First-principles data

Q: What does PBEsol+D3 give for quartz (SiO₂) (P3₁21) (+2.4% uniaxial strain along [0001])?
A: The E_strained − E_unstrained is 2.600 meV atom⁻¹ and the σ_uniaxial (tensile > 0) is 2.817 GPa.

Q: What does DFT-r2SCAN give for LiF (+2% uniaxial strain along [001])?
A: The E_strained − E_unstrained is 0.856 meV atom⁻¹ and the σ_uniaxial (tensile > 0) is 2.469 GPa.

Task: estimate the PET-MAD-S 1.6 (machine-learned potential) result for marcasite-type RuAs₂ (+1% biaxial strain in the (001) plane).
Answer: E_strained − E_unstrained 3.951 meV atom⁻¹ and mean biaxial stress (tension positive) 3.653 GPa

Task: estimate the DFT-PBEsol result for magnesite (MgCO3) (R-3c) (+0.8% biaxial strain in the (10-10) plane).
Answer: E_strained − E_unstrained 0.600 meV atom⁻¹ and mean biaxial stress (tension positive) 1.693 GPa

Task: estimate the Stillinger-Weber (force field) result for zinc-blende CdTe (F-43m) (+2.4% biaxial strain in the (001) plane, other dimensions held).
Answer: E_strained − E_unstrained 11.23 meV atom⁻¹ and mean biaxial stress (tension positive) 2.113 GPa

Q: What does MACE-MPA-0 (machine-learned potential) give for alpha-Ta₂C (P3̄m1) (+1% uniaxial strain along [0001])?
A: The E_strained − E_unstrained is 1.759 meV atom⁻¹ and the σ_uniaxial (tensile > 0) is 4.063 GPa.

Q: What does DFT-PBEsol give for In₂Au (Fm3̄m) (+1% biaxial strain in the (111) plane) (remark: doubtful)?
A: The E_strained − E_unstrained is 1.053 meV atom⁻¹.

Task: estimate the PET-OMat-S (machine-learned potential) result for KZnAs (P63/mmc) (+1.5% uniaxial strain along [0001]).
Answer: E_strained − E_unstrained 0.716 meV atom⁻¹ and σ_uniaxial (tensile > 0) 0.544 GPa

Task: estimate the PW91 result for cubic Mg₂Si (-1.5% uniaxial strain along [001]).
Answer: E_strained − E_unstrained 1.685 meV atom⁻¹ and σ_uniaxial (tensile > 0) -1.677 GPa

Q: What does PET-MAD-S 1.6 (machine-learned potential) give for InScN₂ (P4̄m2) (-0.5% biaxial strain in the (001) plane)?
A: The E_strained − E_unstrained is 0.314 meV atom⁻¹ and the mean biaxial stress (tension positive) is -0.672 GPa.

Task: estimate the DFT-r2SCAN result for alpha-GeTe (+2% biaxial strain in the (0001) plane).
Answer: E_strained − E_unstrained 6.108 meV atom⁻¹ and mean biaxial stress (tension positive) 1.792 GPa

Task: estimate the DFT-PBEsol result for B₂AsSb (R3m) (+4.5% biaxial strain in the (11-20) plane, other dimensions held).
Answer: E_strained − E_unstrained 56.06 meV atom⁻¹ and mean biaxial stress (tension positive) 11.47 GPa